| formula | symmetry | theory | K_0 [GPa] | lab value |
|---|---|---|---|---|
| La3V2O8(AsO4) | C2/c | r2SCAN | 136 | - |
| SrCu9Al4 | No. 140 | r2SCAN | 113 | - |
| Zr3TiN4 | No. 166 | r2SCAN | 266 | - |
| yttrium antimonide | No. 216 | r2SCAN+rVV10 | 41 | YSb (NaCl type, Fm-3m): bulk modulus 66 GPa |
| Sc4ZrP5 | No. 71 | r2SCAN | 111 | - |
| Ba3Ca2Ge2N6 | No. 12 | r2SCAN | 80 | - |
| BaSrMn2O6 | No. 194 | r2SCAN+U | 137 | - |
| YCo4Sn3Sb9 | R3 | r2SCAN+rVV10 | 94 | - |
| BaIr4Si4 | No. 87 | r2SCAN | 169 | - |
| BeSi3B21P3 | No. 6 | r2SCAN | 181 | - |
| Ba3CdCo2O6 | No. 5 | r2SCAN+U | 83 | - |
| ScTa2CN2 | No. 166 | r2SCAN | 302 | - |